Simulation summary

LAK run on MgGe2O5 in P-1 (remark: doubtful) finished: reciprocal of the direction-averaged inverse hole effective mass = 2.959 m_0